Task: estimate the r2SCAN result for the 155Gd Mössbauer resonance in L21 GdPd2In.
Answer: Gd IS (vs. SmPd3 source) 0.27 mm/s

Q: What does r²SCAN+rVV10 give for Rb2CuTaS4 [Fddd, #70]?
A: The a-axis electron effective mass is 1.2 mₑ, the electron mass parallel to the b-axis is 3.8 mₑ and the c-axis electron effective mass is 17 mₑ.

Task: estimate the r2SCAN result for slaked lime-II.
Answer: distance to the convex hull 20 meV per atom, E_coh 4.48 eV/atom and density ρ 2.59 g cm⁻³
As measured, Ca(OH)2 (P-3m1) has a cohesive energy of 4.3487 eV per atom (298.15 K, enthalpy of atomisation at 298 K) and a density of 2.2 g/cm³ (relative density).

Q: What does r²SCAN+rVV10 give for Tl2IrBr2F4 [C2/m, #12]?
A: The hole mass m_h along the layers is 1.3 mₑ, the density of states effective mass of holes is 2.7 mₑ, the valence band effective density of states N_v at 300 K is 1.1e+20 per cm³, the ΔE to next VB (same spin) is 0.12 eV and the magnitude of the VBM offset between spin channels is 0.15 eV.